crystal & space group & functional & result \\
\hline
hexagonal yttrium oxysulphide & P-3m1 & a calculation of effective masses (r²SCAN on HSE06's structure, without spin-orbit coupling) & mh* along the lightest direction 0.79 m_0; hole effective mass in the heaviest direction 6.37 m_0; energy separation between the highest and second-highest valence bands at the VBM k-point 0.00 eV; minimum same-k energy spacing from the lowest conduction band to the next near the conduction band minimum in r²SCAN 2.06 eV; closest approach in energy of the top valence band to the next lower band around the VBM 0.00 eV \\
Sr2AlSbO6 & R3 & a calculation of effective masses (r²SCAN on HSE06's structure, without spin-orbit coupling) & mh* along the lightest direction 3.01 m_0; hole effective mass in the heaviest direction 5.72 m_0; energy separation between the highest and second-highest valence bands at the VBM k-point 0.24 eV; smallest vertical gap to the next band up among states near the conduction band edge 2.84 eV; closest approach in energy of the top valence band to the next lower band around the VBM 0.06 eV \\
AgNO3·H2O & C2 & r²SCAN+D4 & mh* along the lightest direction 1.12 m_0; energy separation between the highest and second-highest valence bands at the VBM k-point 0.06 eV; hole effective mass averaged in the layer plane 1.71 m_0 \\
Ca6SiN2Se & R32 & a calculation of effective masses (r²SCAN on HSE06's structure, without spin-orbit coupling) & mh* along the lightest direction 0.39 m_0; hole effective mass in the heaviest direction 0.43 m_0; energy separation between the highest and second-highest valence bands at the VBM k-point 0.03 eV; smallest vertical gap to the next band up among states near the conduction band edge 0.00 eV; closest approach in energy of the top valence band to the next lower band around the VBM 0.01 eV; direction-averaged effective mass of electrons or holes, whichever is heavier (r2SCAN) 0.42 m_0 \\
Na4Cd2As2O & I4/mmm & a calculation of effective masses (r²SCAN on HSE06's structure, without spin-orbit coupling) & mh* along the lightest direction 0.35 m_0; hole effective mass in the heaviest direction 10.33 m_0; energy separation between the highest and second-highest valence bands at the VBM k-point 0.00 eV; smallest vertical gap to the next band up among states near the conduction band edge 0.76 eV; closest approach in energy of the top valence band to the next lower band around the VBM 0.00 eV; direction-averaged effective mass of electrons or holes, whichever is heavier (r2SCAN) 0.52 m_0 \\
Sr2ZnAs2 & Pmmn & a calculation of effective masses (r²SCAN on HSE06's structure, without spin-orbit coupling) & mh* along the lightest direction 0.11 m_0; hole effective mass in the heaviest direction 1.41 m_0; energy separation between the highest and second-highest valence bands at the VBM k-point 0.43 eV; smallest vertical gap to the next band up among states near the conduction band edge 0.50 eV; closest approach in energy of the top valence band to the next lower band around the VBM 0.36 eV; direction-averaged effective mass of electrons or holes, whichever is heavier (r2SCAN) 0.29 m_0 \\
LiCaSb & Pnma & a calculation of effective masses (r²SCAN on HSE06+D3's structure, without spin-orbit coupling) & mh* along the lightest direction 0.13 m_0; hole effective mass in the heaviest direction 0.61 m_0; energy separation between the highest and second-highest valence bands at the VBM k-point 0.24 eV; smallest vertical gap to the next band up among states near the conduction band edge 0.00 eV; closest approach in energy of the top valence band to the next lower band around the VBM 0.17 eV; direction-averaged effective mass of electrons or holes, whichever is heavier (r2SCAN) 0.47 m_0 \\
Li5AlS4 & P21/m & a calculation of effective masses (r²SCAN on HSE06's structure, without spin-orbit coupling) & mh* along the lightest direction 0.42 m_0; hole effective mass in the heaviest direction 3.62 m_0; energy separation between the highest and second-highest valence bands at the VBM k-point 0.19 eV; minimum same-k energy spacing from the lowest conduction band to the next near the conduction band minimum in r²SCAN 0.46 eV; closest approach in energy of the top valence band to the next lower band around the VBM 0.09 eV; energy separation between the CBM and the opposite-spin conduction band edge 0.00 eV \\
Na2Cd3O4 & Cm & a calculation of effective masses (r²SCAN on HSE06's structure, without spin-orbit coupling) & mh* along the lightest direction 0.67 m_0; hole effective mass in the heaviest direction 19.5 m_0; energy separation between the highest and second-highest valence bands at the VBM k-point 0.15 eV; smallest vertical gap to the next band up among states near the conduction band edge 3.75 eV; closest approach in energy of the top valence band to the next lower band around the VBM 0.07 eV; direction-averaged effective mass of electrons or holes, whichever is heavier (r2SCAN) 1.77 m_0 \\
Ba2PbWO6 & C2/m & a calculation of effective masses (r²SCAN on HSE06's structure, without spin-orbit coupling) & mh* along the lightest direction 0.44 m_0; hole effective mass in the heaviest direction 0.59 m_0; energy separation between the highest and second-highest valence bands at the VBM k-point 1.36 eV; smallest vertical gap to the next band up among states near the conduction band edge 0.14 eV; closest approach in energy of the top valence band to the next lower band around the VBM 1.14 eV \\
ScSeBr & P21/m & a calculation of effective masses (r²SCAN on HSE06+D3's structure, without spin-orbit coupling) & mh* along the lightest direction 0.56 m_0; hole effective mass in the heaviest direction 3.59 m_0; energy separation between the highest and second-highest valence bands at the VBM k-point 0.51 eV; smallest vertical gap to the next band up among states near the conduction band edge 0.00 eV; closest approach in energy of the top valence band to the next lower band around the VBM 0.07 eV \\
MgInPS & Pmn21 & a calculation of effective masses (r²SCAN on HSE06's structure, without spin-orbit coupling) & mh* along the lightest direction 0.14 m_0; energy separation between the highest and second-highest valence bands at the VBM k-point 0.43 eV; smallest vertical gap to the next band up among states near the conduction band edge 0.55 eV; closest approach in energy of the top valence band to the next lower band around the VBM 0.35 eV; direction-averaged effective mass of electrons or holes, whichever is heavier (r2SCAN) 0.34 m_0 \\